First-principles data

When H substituting for C in Nb4CN3 (space group Cmm2) (1 in 4) is calculated with DFT (LDA), the substitution energy is 1.67 eV.

When substitutional bromine on the sulfur site (BrS) (site 1 of 4) in monoclinic Zr3PtS4Te4 (space group Pm) (1 in every 8 substituted) is calculated with rVV10, the substitution energy is -0.07 eV.

When substitutional silver on the mercury site (AgHg) in CsCl-type LiHg (space group Pm-3m) (1 in every 16 substituted) is calculated with DFT (r2SCAN) (remark: doubtful), the substitution energy is 0.35 eV.

We ran DFT-PBEsol on substitutional antimony on the tellurium site (SbTe) in trigonal Cd3ZnSe3Te (space group P3m1) (1 in every 4 substituted) and found that its substitution energy is 1.48 eV.

We ran MACE-MPA-0 (machine-learned potential) on substitutional molybdenum (MoTa) in cubic Ta (space group Im-3m) (1 in every 32 substituted) and found that its substitution energy is -0.35 eV.

When Bi substituting for S in Pb2SSe (space group R-3m) (1 in 7) is calculated with DFT (r2SCAN) (remark: doubtful: it includes the strain energy of another functional's geometry), the substitution energy is 2.59 eV.

We ran LAK on Sn substituting for Ge (site 3 of 4) in Ge2Si (space group P-1) (1 in 16) (remark: doubtful: it includes the strain energy of another functional's geometry) and found that its substitution energy is 0.50 eV.

We ran DFT (LDA) on Ga substituting for Ge (site 1 of 12) in Ge6Si (space group P1) (1 in 24) (remark: doubtful) and found that its substitution energy is 0.23 eV.

We ran MACE-MPA-0+D3(BJ) (machine-learned potential) on Sb substituting for Se (site 1 of 3) in Sn4S5Se3 (space group P1) (1 in 6) and found that its substitution energy is 1.35 eV.

When substitutional boron on the carbon site (BC) in rhombohedral Ti3AlC (space group R-3m) (1 in every 7 substituted) is calculated with DFT-PBEsol, the substitution energy is 1.16 eV.

We ran PET-OMat-S (machine-learned potential) on substitutional arsenic on the phosphorus site (AsP) (next to 6 Mn and 3 Ni) in hexagonal MnNiP (space group P-62m) (1 in every 9 substituted) and found that its substitution energy is 0.97 eV.

When Ga substituting for Zn (site 2 of 3) in MgZn3O4 (space group P3m1) (under -2% of biaxial strain in the (0001) plane, 1 in 12) is calculated with DFT-PBE (remark: doubtful: it includes the strain energy of another functional's geometry), the substitution energy is 0.21 eV.

When substitutional lanthanum on the barium site (LaBa) in tetragonal BaNi2P4 (1 in every 4 substituted) is calculated with DFT-PBEsol, the substitution energy is -0.39 eV.

When substitutional tin on the aluminum site (SnAl) (site 2 of 4) in triclinic InAl2Sb3 (space group P1) (1 in every 8 substituted) is calculated with PW91 (remark: doubtful: it includes the strain energy of another functional's geometry), the substitution energy is 0.93 eV.

We ran MACE-MPA-0 (machine-learned potential) on substitutional copper on the zinc site (CuZn) in schafarzikite-type ZnSb2O4 (1 in every 4 substituted) and found that its substitution energy is 2.02 eV.

When substitutional arsenic on the carbon site (AsC) (5-fold site) in rhombohedral Al4C3 (+1.5% biaxial strain in the (0001) plane, 1/12 doping) is calculated with DFT-PBEsol, the substitution energy is 2.59 eV.

We ran PBE+D3(BJ) on substitutional phosphorus on the selenium site (PSe) (next to 2 Hf and 1 Pt) in monoclinic HfPtS2Se2 (space group Pm) (1 in every 8 substituted) and found that its substitution energy is 1.66 eV.

When substitutional zinc on the gallium site (ZnGa) in rhombohedral GaAl3As3Bi (space group R3m) (1 in every 4 substituted) is calculated with PET-OMAD-S (machine-learned potential), the substitution energy is 0.25 eV.

We ran DFT (r2SCAN) on substitutional manganese on the nickel site (MnNi) (site 1 of 2) in orthorhombic CoNi3Si8 (space group Cmmm) (1 in every 6 substituted) (remark: doubtful: it includes the strain energy of another functional's geometry) and found that its substitution energy is 0.86 eV.

When substitutional chlorine on the oxygen site (ClO) (next to 2 Ge and 1 Si) in orthorhombic GeSiO4 (space group Cmmm) (1 in every 16 substituted) is calculated with DFT-PBEsol, the substitution energy is 7.08 eV.

We ran DFT-PBEsol on Cd substituting for Mg in Mg3Sc (space group Pm-3m) (1 in 24) and found that its substitution energy is -0.42 eV.

When substitutional arsenic on the germanium site (AsGe) in orthorhombic SiGe (space group Imm2) (+1.2% biaxial strain in the (110) plane, 1/16 doping) is calculated with PET-OMat-S (machine-learned potential), the substitution energy is 0.22 eV.

When substitutional bismuth on the ruthenium site (BiRu) in cubic RuTe2 (space group Pa-3) (1 in every 8 substituted) is calculated with optB88-vdW (remark: doubtful: it includes the strain energy of another functional's geometry), the substitution energy is 2.20 eV.

We ran DFT (LDA) on substitutional silicon on the germanium site (SiGe) (next to 4 Ge) in rhombohedral SnGe3 (space group R3m) (biaxially strained by +0.5% in the (0001) plane ({111} in cubic notation), substituted fraction 1/21) and found that its substitution energy is 0.16 eV.

When Al substituting for Si (next to 3 Hf, 2 Si and 4 Ti) in HfTiSi2 (space group Pmn21) (1 in 16) is calculated with PET-MAD-S 1.6 (machine-learned potential), the substitution energy is 0.73 eV.

When Sb substituting for Zr in HfTiZr2O8 (space group C222) (1 in 6) is calculated with DFT-PBEsol, the substitution energy is 7.27 eV.

We ran DFT-PBEsol on substitutional barium on the strontium site (BaSr) in rock-salt SrTe (1 in every 16 substituted) and found that its substitution energy is -0.01 eV.

We ran PET-OMat-S (machine-learned potential) on substitutional gallium on the silicon site (GaSi) in willemite-II Si3N4 (1 in every 12 substituted) and found that its substitution energy is 2.67 eV.

When substitutional carbon on the phosphorus site (CP) (site 5 of 6) in monoclinic In4Ga3P6As (space group Cm) (1 in every 12 substituted) is calculated with MACE-MPA-0 (machine-learned potential), the substitution energy is 2.71 eV.

When substitutional chlorine on the bromine site (ClBr) in cubic CsK3Br4 (space group Im-3m) (1 in every 16 substituted) is calculated with DFT (LDA) (remark: doubtful: it includes the strain energy of another functional's geometry), the substitution energy is -0.22 eV.

We ran PW91 on substitutional titanium on the niobium site (TiNb) in rhombohedral CuNbO3 (space group R-3c) (1 in every 8 substituted) (remark: doubtful: it includes the strain energy of another functional's geometry) and found that its substitution energy is -0.51 eV.

We ran optB88-vdW on substitutional antimony on the sulfur site (SbS) (next to 3 Ge) in trigonal SnGeS4 (space group P-3m1) (1 in every 16 substituted) (remark: doubtful: it includes the strain energy of another functional's geometry) and found that its substitution energy is 1.60 eV.